Relaxed structures from a DFT study of these cases:
- the Co-H pair (Co on Cu's site and interstitial H) in Cu (Fm-3m); 108-site supercell
- Co on Cu's site in Cu (Fm-3m); 108-site supercell
- interstitial H in Cu (Fm-3m); 108-site supercell

They can include metastable forms, forms that only their symmetry keeps from distorting, and reference structures, such as a clean host or a free molecule. Many lattices were held, and may come from another functional. Learned potentials proposed many of the starting structures, and made any amorphous part.

A supercell with Co in place of Cu and interstitial H (1 Co, 107 Cu and 1 H atoms, net moment 2.2 μB), relaxed in r2SCAN:
109
Lattice="0 0 10.7158 10.7158 0 0 0 10.7158 0" pbc="T T T"
Cu 1.786 5.358 0
Cu 1.786 0 1.785
Cu 5.314 0 1.789
H 7.144 0 1.785
Cu 8.974 0 1.789
Cu 0.004 1.794 1.787
Cu 3.568 1.794 1.787
Cu 7.144 1.83 1.789
Cu 1.786 3.575 1.785
Cu 5.35 3.576 1.787
Cu 8.937 3.576 1.787
Cu 0.003 5.358 1.785
Cu 3.569 5.358 1.785
Cu 7.144 5.358 1.785
Cu 1.786 7.141 1.785
Cu 5.35 7.14 1.787
Cu 8.937 7.14 1.787
Cu 0.004 8.922 1.787
Cu 3.568 8.922 1.787
Cu 7.144 8.886 1.789
Cu 0.004 0 3.578
Cu 3.568 0 3.578
Cu 7.144 0 3.618
Cu 1.786 1.789 3.574
Cu 5.345 1.799 3.585
Cu 8.943 1.799 3.585
Cu 0.005 3.577 3.575
Cu 3.567 3.577 3.575
Cu 7.144 3.576 3.578
Cu 1.786 5.358 3.573
Cu 5.355 5.358 3.574
Cu 8.933 5.358 3.574
Cu 0.005 7.139 3.575
Cu 3.567 7.139 3.575
Cu 7.144 7.14 3.578
Cu 1.786 8.927 3.574
Cu 5.345 8.917 3.585
Cu 8.943 8.917 3.585
Cu 1.786 0 5.359
Cu 5.35 0 5.36
Cu 8.938 0 5.36
Cu 0.006 1.79 5.362
Cu 3.566 1.79 5.362
Cu 7.144 1.794 5.36
Cu 1.786 3.575 5.361
Cu 5.353 3.578 5.362
Cu 8.934 3.578 5.362
Cu 0.003 5.358 5.361
Cu 3.569 5.358 5.361
Cu 7.144 5.358 5.359
Cu 1.786 7.141 5.361
Cu 5.353 7.138 5.362
Cu 8.934 7.138 5.362
Cu 0.006 8.925 5.362
Cu 3.566 8.925 5.362
Cu 7.144 8.922 5.36
Cu 0.004 0 7.141
Cu 3.568 0 7.141
Cu 7.144 0 7.143
Cu 1.786 1.788 7.144
Cu 5.354 1.79 7.141
Cu 8.934 1.79 7.141
Cu 0.003 3.575 7.145
Cu 3.569 3.575 7.145
Cu 7.144 3.576 7.141
Cu 1.786 5.358 7.146
Cu 5.356 5.358 7.144
Cu 8.932 5.358 7.144
Cu 0.003 7.141 7.145
Cu 3.569 7.141 7.145
Cu 7.144 7.14 7.141
Cu 1.786 8.928 7.144
Cu 5.354 8.926 7.141
Cu 8.934 8.926 7.141
Cu 1.786 0 8.926
Cu 5.351 0 8.921
Cu 8.937 0 8.921
Cu 0.005 1.79 8.924
Cu 3.567 1.79 8.924
Cu 7.144 1.793 8.921
Cu 1.786 3.574 8.929
Cu 5.354 3.577 8.924
Cu 8.933 3.577 8.924
Cu 0.002 5.358 8.929
Cu 3.57 5.358 8.929
Cu 7.144 5.358 8.926
Cu 1.786 7.142 8.929
Cu 5.354 7.139 8.924
Cu 8.933 7.139 8.924
Cu 0.005 8.926 8.924
Cu 3.567 8.926 8.924
Cu 7.144 8.923 8.921
Cu 0.001 0 10.707
Cu 3.571 0 10.707
Co 7.144 0 10.681
Cu 1.786 1.787 10.714
Cu 5.347 1.797 10.704
Cu 8.941 1.797 10.704
Cu 0.004 3.576 10.712
Cu 3.568 3.576 10.712
Cu 7.144 3.573 10.707
Cu 5.357 5.358 10.714
Cu 8.931 5.358 10.714
Cu 0.004 7.14 10.712
Cu 3.568 7.14 10.712
Cu 7.144 7.143 10.707
Cu 1.786 8.929 10.714
Cu 5.347 8.919 10.704
Cu 8.941 8.919 10.704

A supercell with Co in place of Cu and interstitial H (1 Co, 107 Cu and 1 H atoms, net moment 2.2 μB), relaxed in r2SCAN:
109
Lattice="0 0 10.7158 10.7158 0 0 0 10.7158 0" pbc="T T T"
Cu 1.789 0.006 1.785
Cu 5.351 0.006 1.788
Cu 8.933 0.04 1.789
Cu 0.007 1.791 1.787
Cu 3.569 1.79 1.787
Cu 7.138 1.793 1.788
Cu 1.788 3.573 1.787
Cu 5.354 3.575 1.787
Cu 8.931 3.575 1.787
Cu 0.007 5.354 1.787
Cu 3.571 5.356 1.787
Cu 7.137 5.355 1.785
Cu 1.79 7.136 1.787
Cu 5.353 7.137 1.787
Cu 8.931 7.101 1.787
Cu 0.043 8.928 1.787
Cu 3.569 8.928 1.787
Cu 7.104 8.927 1.789
H 8.947 8.913 1.803
Cu 0.012 0.01 3.584
Cu 3.57 0.002 3.575
Cu 7.132 0.012 3.58
Cu 1.79 1.79 3.575
Cu 5.352 1.792 3.576
Cu 8.931 1.791 3.579
Cu 0.003 3.572 3.575
Cu 3.572 3.572 3.574
Cu 7.142 3.574 3.575
Cu 1.792 5.352 3.577
Cu 5.354 5.354 3.575
Cu 8.931 5.354 3.579
Cu 0.015 7.129 3.587
Cu 3.572 7.141 3.575
Cu 7.134 7.132 3.584
Cu 1.79 8.928 3.579
Cu 5.353 8.929 3.579
Cu 8.931 8.928 3.615
Cu 1.79 0.002 5.361
Cu 5.353 0.003 5.361
Cu 8.929 0.006 5.361
Cu 0.004 1.79 5.362
Cu 3.571 1.788 5.359
Cu 7.141 1.791 5.361
Cu 1.789 3.571 5.361
Cu 5.356 3.573 5.359
Cu 8.931 3.573 5.36
Cu 0.005 5.352 5.364
Cu 3.573 5.355 5.361
Cu 7.142 5.354 5.361
Cu 1.792 7.139 5.364
Cu 5.354 7.14 5.362
Cu 8.931 7.136 5.361
Cu 0.007 8.928 5.361
Cu 3.571 8.929 5.36
Cu 7.137 8.93 5.361
Cu 0.003 0.002 7.142
Cu 3.569 0.001 7.141
Cu 7.141 0.003 7.145
Cu 1.787 1.788 7.143
Cu 5.354 1.79 7.141
Cu 8.931 1.79 7.141
Cu 0.002 3.572 7.144
Cu 3.572 3.572 7.144
Cu 7.143 3.575 7.141
Cu 1.789 5.355 7.145
Cu 5.356 5.357 7.143
Cu 8.931 5.356 7.143
Cu 0.003 7.141 7.144
Cu 3.572 7.142 7.144
Cu 7.142 7.141 7.142
Cu 1.788 8.929 7.143
Cu 5.354 8.929 7.141
Cu 8.931 8.928 7.141
Cu 1.789 0.003 8.925
Cu 5.349 0.003 8.921
Cu 8.932 0.006 8.923
Cu 0.004 1.792 8.924
Cu 3.569 1.79 8.926
Cu 7.141 1.795 8.921
Cu 1.787 3.573 8.928
Cu 5.354 3.575 8.926
Cu 8.931 3.575 8.926
Cu 0.004 5.354 8.926
Cu 3.571 5.357 8.928
Cu 7.141 5.354 8.925
Cu 1.79 7.14 8.926
Cu 5.352 7.14 8.924
Cu 8.931 7.137 8.925
Cu 0.007 8.929 8.925
Cu 3.569 8.929 8.926
Cu 7.138 8.928 8.923
Cu 0.008 0.012 10.704
Cu 3.573 0.003 10.713
Co 7.131 0.013 10.702
Cu 1.789 1.791 10.713
Cu 5.349 1.795 10.713
Cu 8.932 1.793 10.709
Cu 0.003 3.574 10.714
Cu 3.569 3.575 10.714
Cu 7.141 3.571 10.713
Cu 1.79 5.354 10.714
Cu 5.353 5.354 10.713
Cu 8.929 5.355 10.709
Cu 0.012 7.132 10.706
Cu 3.57 7.141 10.714
Cu 7.132 7.136 10.704
Cu 1.789 8.93 10.709
Cu 5.351 8.928 10.709
Cu 8.933 8.927 10.676

A supercell with Co in place of Cu and interstitial H (1 Co, 107 Cu and 1 H atoms, net moment 2.2 μB), relaxed in r2SCAN:
109
Lattice="0 0 10.7158 10.7158 0 0 0 10.7158 0" pbc="T T T"
Cu 3.575 0 0.042
Co 7.149 0 0.006
Cu 10.711 0 0.006
Cu 1.775 1.796 0.01
Cu 5.368 1.8 0.011
Cu 8.935 1.792 0
Cu 3.572 3.575 0.008
Cu 7.15 3.575 0.003
Cu 10.715 3.578 0.003
Cu 1.786 5.358 0.003
Cu 5.362 5.358 0.004
Cu 8.932 5.358 0.001
Cu 3.572 7.14 0.008
Cu 7.15 7.141 0.003
Cu 10.715 7.138 0.003
Cu 1.775 8.919 0.01
Cu 5.368 8.916 0.011
Cu 8.935 8.924 0
Cu 1.78 0 1.79
Cu 5.363 0 1.794
Cu 8.934 0 1.791
Cu 3.572 1.793 1.791
Cu 7.15 1.792 1.792
Cu 10.714 1.791 1.791
Cu 1.785 3.576 1.791
Cu 5.361 3.578 1.792
Cu 8.933 3.576 1.788
Cu 0.002 5.358 1.789
Cu 3.573 5.358 1.79
Cu 7.148 5.358 1.788
Cu 1.785 7.14 1.791
Cu 5.361 7.138 1.792
Cu 8.933 7.14 1.788
Cu 3.572 8.923 1.791
Cu 7.15 8.924 1.792
Cu 10.714 8.925 1.791
Cu -0.001 0 3.573
Cu 3.571 0 3.575
Cu 7.148 0 3.57
Cu 1.784 1.788 3.573
Cu 5.359 1.789 3.574
Cu 8.932 1.789 3.573
Cu -0.001 3.575 3.573
Cu 3.572 3.574 3.574
Cu 7.146 3.575 3.572
Cu 1.785 5.358 3.574
Cu 5.358 5.358 3.574
Cu 8.931 5.358 3.572
Cu -0.001 7.141 3.573
Cu 3.572 7.142 3.574
Cu 7.146 7.14 3.572
Cu 1.784 8.928 3.573
Cu 5.359 8.926 3.574
Cu 8.932 8.926 3.573
Cu 1.779 0 5.356
Cu 5.364 0 5.354
Cu 8.929 0 5.354
Cu 3.57 1.793 5.355
Cu 7.147 1.789 5.353
Cu 10.711 1.79 5.353
Cu 1.782 3.576 5.355
Cu 5.359 3.577 5.354
Cu 8.928 3.575 5.355
Cu 3.57 5.358 5.357
Cu 7.143 5.358 5.355
Cu 10.713 5.358 5.356
Cu 1.782 7.139 5.355
Cu 5.359 7.139 5.354
Cu 8.928 7.141 5.355
Cu 3.57 8.923 5.355
Cu 7.147 8.926 5.353
Cu 10.711 8.926 5.353
Cu 3.571 0 7.102
Cu 7.146 0 7.137
Cu 10.711 0 7.135
Cu 1.773 1.797 7.132
Cu 5.367 1.799 7.131
Cu 8.929 1.79 7.139
Cu 3.57 3.575 7.138
Cu 7.146 3.578 7.139
Cu 10.71 3.577 7.14
Cu 1.782 5.358 7.142
Cu 5.358 5.358 7.142
Cu 8.928 5.358 7.141
Cu 3.57 7.14 7.138
Cu 7.146 7.138 7.139
Cu 10.71 7.139 7.14
Cu 1.773 8.919 7.132
Cu 5.367 8.917 7.131
Cu 8.929 8.926 7.139
Cu 1.743 0 8.929
H 3.579 0 8.931
Cu 5.395 0 8.927
Cu 8.933 0 8.926
Cu 3.569 1.828 8.929
Cu 7.147 1.795 8.926
Cu 10.713 1.794 8.927
Cu 1.779 3.576 8.93
Cu 5.362 3.577 8.929
Cu 8.931 3.577 8.927
Cu 3.571 5.358 8.932
Cu 7.146 5.358 8.93
Cu 10.714 5.358 8.929
Cu 1.779 7.14 8.93
Cu 5.362 7.139 8.929
Cu 8.931 7.139 8.927
Cu 3.569 8.888 8.929
Cu 7.147 8.921 8.926
Cu 10.713 8.922 8.927

A supercell with Co in place of Cu and interstitial H (1 Co, 107 Cu and 1 H atoms, net moment 2.1 μB), relaxed in r2SCAN:
109
Lattice="0 0 10.7158 10.7158 0 0 0 10.7158 0" pbc="T T T"
Cu 3.569 7.141 0
Cu 5.345 8.917 -0.001
H 8.039 0.895 0.895
Cu 0.013 1.791 1.791
Cu 3.567 1.789 1.789
Cu 7.084 1.84 1.84
Cu 1.788 3.576 1.787
Cu 5.338 3.589 1.79
Cu 8.934 3.585 1.791
Cu 0.004 5.36 1.787
Cu 3.566 5.361 1.788
Cu 7.139 5.358 1.787
Cu 1.789 7.138 1.788
Cu 5.352 7.139 1.79
Cu 8.933 7.139 1.789
Cu 0.017 8.91 1.79
Cu 3.567 8.924 1.79
Cu 7.138 8.913 1.794
Cu 1.786 10.711 1.787
Cu 5.341 10.71 1.794
Cu 8.984 10.656 1.84
Cu 1.788 1.787 3.576
Cu 5.338 1.79 3.589
Cu 8.934 1.791 3.585
Cu 0 3.572 3.572
Cu 3.565 3.577 3.577
Cu 7.138 3.584 3.584
Cu 1.785 5.357 3.575
Cu 5.351 5.362 3.578
Cu 8.93 5.36 3.576
Cu 0.005 7.137 3.577
Cu 3.57 7.142 3.576
Cu 7.141 7.138 3.577
Cu 1.79 8.923 3.578
Cu 5.353 8.925 3.577
Cu 8.933 8.91 3.589
Cu 0.012 10.71 3.584
Cu 3.566 10.713 3.577
Cu 7.136 10.708 3.584
Cu 0.004 1.787 5.36
Cu 3.566 1.788 5.361
Cu 7.139 1.787 5.358
Cu 1.785 3.575 5.357
Cu 5.351 3.578 5.362
Cu 8.93 3.576 5.36
Cu 0.003 5.357 5.357
Cu 3.569 5.36 5.36
Cu 7.141 5.359 5.359
Cu 1.788 7.141 5.36
Cu 5.355 7.143 5.361
Cu 8.932 7.138 5.361
Cu 0.006 8.923 5.362
Cu 3.571 8.927 5.361
Cu 7.142 8.924 5.363
Cu 1.788 10.713 5.359
Cu 5.352 10.714 5.363
Cu 8.931 10.711 5.358
Cu 3.569 0 7.141
Cu 1.789 1.788 7.138
Cu 5.352 1.79 7.139
Cu 8.933 1.789 7.139
Cu 0.005 3.577 7.137
Cu 3.57 3.576 7.142
Cu 7.141 3.577 7.138
Cu 1.788 5.36 7.141
Cu 5.355 5.361 7.143
Cu 8.932 5.361 7.138
Cu 0.004 7.142 7.142
Cu 3.572 7.144 7.144
Cu 7.144 7.141 7.141
Cu 1.789 8.927 7.143
Cu 5.354 8.926 7.141
Cu 8.934 8.924 7.139
Cu 0.006 10.713 7.138
Cu 7.142 10.714 7.145
Cu 5.345 -0.001 8.917
Cu 0.017 1.79 8.91
Cu 3.567 1.79 8.924
Cu 7.138 1.794 8.913
Cu 1.79 3.578 8.923
Cu 5.353 3.577 8.925
Cu 8.933 3.589 8.91
Cu 0.006 5.362 8.923
Cu 3.571 5.361 8.927
Cu 7.142 5.363 8.924
Cu 1.789 7.143 8.927
Cu 5.354 7.141 8.926
Cu 8.934 7.139 8.924
Cu 0.005 8.925 8.925
Cu 3.569 8.926 8.926
Cu 7.143 8.917 8.917
Cu 1.791 10.714 8.924
Cu 8.938 10.71 8.913
Cu 1.786 1.787 10.711
Cu 5.341 1.794 10.71
Cu 8.984 1.84 10.656
Cu 0.012 3.584 10.71
Cu 3.566 3.577 10.713
Cu 7.136 3.584 10.708
Cu 1.788 5.359 10.713
Cu 5.352 5.363 10.714
Cu 8.931 5.358 10.711
Cu 0.006 7.138 10.713
Cu 7.142 7.145 10.714
Cu 1.791 8.924 10.714
Cu 8.938 8.913 10.71
Cu 0.012 10.708 10.708
Cu 3.573 10.714 10.714
Co 7.1 10.672 10.672
